First-principles data

Na2LiSbTe3 (P213) by r2SCAN+rVV10 → density 4.44 g/cm³, energy above competing phases 63 meV/atom, cohesive energy 2.77 eV/atom
Ca2O(O2) (P2/c, #13) by HSE → theoretical band gap 4.8 eV
Ta2WC3 (P-6m2), (10-12) surface by r²SCAN → surface energy 2.8 J/m²
AgHgCd2InTeS4 (P1) by r2SCAN+rVV10 → volume 26 Å³ per atom